Ag12Cu4TeBr15 [I-43m], (310) surface
functional: DFT (r2SCAN)
E_surf: 0.18 J/m^2

Hf5Ge3(10-12) surface [P63/mcm]
functional: DFT (r2SCAN)
E_surf: 1.86 J/m^2

Ba3Th3MoSb2(11-21) surface [P-62m]
functional: DFT (PBEsol)
E_surf: 0.67 J/m^2

Mg2In12Sn10PTe23 [Imm2], (103) surface
functional: r2SCAN+rVV10
E_surf: 0.37 J/m^2

half-Heusler HfPtSn(1 1 1) surface
functional: r2SCAN+rVV10
E_surf: 1.99 J/m^2

BeAl2SiO6(1 0 0) surface [P21/c]
functional: DFT (r2SCAN)
E_surf: 1.33 J/m^2

Sr10Ca2Ga4Al10O32Te(1 3 0) surface [I-4]
functional: DFT (r2SCAN)
remark: may be polar
E_surf: 1.09 J/m^2

Ti7WRu6(11-20) surface [R-3]
functional: DFT (r2SCAN)
E_surf: 2.90 J/m^2

TlZn2Cl5(1 1 1) surface [Fd-3m]
functional: r2SCAN+rVV10
E_surf: 0.21 J/m^2

AgBi2TaTe2O10(1 0 0) surface [P-1]
functional: DFT (r2SCAN)
E_surf: 0.40 J/m^2

Ti3AlN [Cmcm], (023) surface
functional: DFT (r2SCAN)
E_surf: 2.25 J/m^2

ZrPtPb(1 0 0) surface [F-43m]
functional: r2SCAN+rVV10
E_surf: 1.91 J/m^2

InGaTeO6(10-11) surface [P321]
functional: DFT (r2SCAN)
remark: may be polar
E_surf: 1.62 J/m^2

PdAlTe2 [I-42d], (111) surface
functional: r2SCAN+rVV10
E_surf: 0.20 J/m^2

SrRuSn2(0 4 1) surface [Cmcm]
functional: DFT (r2SCAN)
E_surf: 0.84 J/m^2

Nb2SiSe2(0001) surface [P63/mmc]
functional: DFT (r2SCAN)
E_surf: 0.06 J/m^2

Ti2MnFe(1 1 0) surface [Fm-3m]
functional: DFT (r2SCAN)
E_surf: 1.94 J/m^2

TaMn4Cu27(0001) surface [R3m]
functional: DFT (r2SCAN)
E_surf: 1.52 J/m^2

ZrAu(0 0 1) surface [P4/nmm]
functional: DFT (r2SCAN)
E_surf: 1.46 J/m^2

Sr3PbGa8S16(1 1 0) surface [Fddd]
functional: DFT (r2SCAN)
E_surf: 0.47 J/m^2

Zn2SI2(11-23) surface [P3m1]
functional: r2SCAN+rVV10
remark: perhaps lowered by a distortion
E_surf: 0.14 J/m^2

lead(IV) sulfide(1 1 4) surface [I4/mcm]
functional: DFT (r2SCAN)
E_surf: 0.31 J/m^2

tapiolite-(Mn) (manganese tantalate), (1 1 0) surface plane
functional: DFT (r2SCAN)
E_surf: 0.96 J/m^2

Be6TeS5 [P3m1], (10-10) surface
functional: DFT (r2SCAN)
E_surf: 0.42 J/m^2